Computed values

Compound	Symmetry	Case	measured	Method	Remark	Result
LaWF6	No. 225	-	-	OFR2	-	formation energy -2.76 eV per atom
KB2BiO6	R-3	-	-	r²SCAN	-	V/N 13.5 Å³ per atom
SrYAgTe3	Cmcm	-	-	TASK	-	hole effective mass (harmonic mean over directions) 0.408 m₀
TaNb5S6	No. 162	biaxially strained by +1% in the (0001) plane	-	r2SCAN+SOC	-	electronic density of states near the Fermi level (within about 0.4 eV) 0.600 states/eV per atom; ΔE vs. the undeformed cell 2.685 meV atom⁻¹; half-trace of the in-plane stress tensor (compression negative) 2.922 GPa
MgTiSe3	No. 148	with the lattice vectors of MgSiSe3	-	r²SCAN	-	computed band gap 0.58 eV
FePdCu2	P4mm	-	-	EAM (force field)	without LO-TO splitting	highest optical phonon frequency at Γ 262 cm-1
BeSiSb2	No. 122	-	-	LDA	-	θD from the mean sound velocity 341.2 K
Au5AgZn	No. 123	-	-	TM	-	electronic density of states near the Fermi level (within about 0.2 eV) 0.270 states/eV per atom
HgMnSe2	No. 160	-	-	HSE06	not the ground state	magnetization M 1.25 Bohr magnetons per atom
Ta2AlC	No. 160	-	Ta2AlC (P63/mmc): density = 11.82 g/cm³	r²SCAN	-	calculated density 11.66 g/cm³; average distance from each atom to its closest neighbor 2.341 Å; unit cell dimension a 3.068 Å; c-axis length 21.01 Å; mean Ta-site bond distance (CN = 3) 2.177 Å
Na2LiAs9	No. 12	-	-	r²SCAN	-	computed band gap 0.00 eV
CdPdAu6	No. 139	pressurized to 4 GPa	-	rVV10	doubtful	electronic density of states near the Fermi level (within about 0.2 eV) 0.320 states/eV per atom
Cu2HfSe3	No. 11	-	-	PET-OMat-S (machine-learned potential)	-	formation energy -0.71 eV per atom
Mg2Zn2SnWO8	No. 12	-	-	r²SCAN	-	V/N 11.5 Å³ per atom
Al3P2As	No. 156	pressurized to 3 GPa	-	r²SCAN	-	volumetric change -3.211 %
Sn3CSi	No. 160	-	-	SCAN+rVV10	doubtful: it includes the strain energy of another functional's geometry	formation energy 0.60 eV per atom
Mg2SiO4 (magnesium orthosilicate)	No. 164	under uniaxial strain of +1.2% in the [1-100] direction	unstrained Mg2SiO4 (forsterite): refractive index = 1.67 (at 589 nm, single value for birefringent crystal)	r²SCAN	-	lowest zone-centre optic mode frequency (negative when imaginary) 155.1 cm-1; ε∞ (isotropic average) 2.708; isotropically averaged refractive index n(λ → ∞) 1.645
Hf2PdN	No. 166	-	-	r2SCAN+rVV10	-	V/N 15.0 Å³ per atom
ordered Cs0.5K0.25Rb0.25CaSb	No. 107	under uniaxial strain of -0.5% in the [100] direction	-	r2SCAN+D4	-	ε∞ (isotropic average) 5.504; isotropically averaged refractive index n(λ → ∞) 2.346
HfTiZnIn	No. 99	biaxially strained by +2.4% in the (001) plane	-	LDA	-	electronic density of states near the Fermi level (within about 0.2 eV) 0.943 states/eV per atom; ⟨vF⟩ 2.461 10⁵ m/s; ΔE vs. the undeformed cell 7.181 meV atom⁻¹; half-trace of the in-plane stress tensor (compression negative) 1.931 GPa
Mg4TeSe3	Pm-3m	-	-	r²SCAN	-	ε∞ (isotropic average) 6.188; isotropically averaged refractive index n(λ → ∞) 2.488; Δn (ne − no) 0.000
Cd3Zn3SeTe5	P3m1	-	-	PET-MAD-S 1.6+D3(BJ) (machine-learned potential)	-	lowest zone-centre optic mode frequency (negative when imaginary) 20.30 cm-1
AgCdSbO4	No. 82	with the lattice vectors of AgZnSbO4	-	MACE-MPA-0 (machine-learned potential)	-	lowest zone-centre optic mode frequency (negative when imaginary) 40.03 cm-1
CuGaSeTe	No. 24	-	-	HSE06	-	maximum zone-centre vibrational frequency of the computational cell 226.5 cm-1